Calculated properties

When LiLuS₂ [I4₁/amd] is calculated with r2SCAN+rVV10, the cell volume per atom is 19.1 Å^3/atom.
We ran r2SCAN+rVV10 on ordered In₀.₅Al₀.₅Cl₂ [Pnna] and found that its total magnetic moment per atom is 0.00 μ_B/atom.